First-principles data

CH₃CH(CH₃)OH* decomposition to CH₃CH(CH₃)O* + H* over Ir(111) in the presence of coadsorbed ethylcyclopentadienyl (EtCp) at 1.9 nm⁻², 1.61 nm² cell; harmonic transition-state theory on RPBE//rev-vdW-DF2 (remark: may be too fast, as any rise to the separated fragments isn't counted); log10 of the forward rate coefficient in s⁻¹ at 200 °C 4.6; log10 of the forward rate coefficient in s⁻¹ at 300 °C 5.9; log10 of the forward rate coefficient in s⁻¹ at 400 °C 6.9
the reaction Si2H6* → 2 SiH3* on Si-terminated NiSi2(111) precovered with 15.6 Si per nm², 1.15 nm² cell; harmonic transition-state theory on r2SCAN+rVV10//rev-vdW-DF2 (remark: the same calculation in rev-vdW-DF2 missed its lab check on clean surfaces' barriers); log10 of the forward rate coefficient in s⁻¹ at 200 °C -0.1; log10 of the forward rate coefficient in s⁻¹ at 300 °C 1.9; log10 of the forward rate coefficient in s⁻¹ at 400 °C 3.3; common logarithm of the reaction probability per molecule striking the surface from the gas at 300 °C -10.6